Calculated properties

* Fe2PtNi (Cmmm), -2% biaxial strain in the (010) plane: DFT-PBE density of states within about 0.2 eV of the Fermi energy 0.627 states/eV per atom, spin polarization P close to the Fermi level -33.61 %, largest single-site spin moment (m<sub>max</sub>) 2.696 μ_B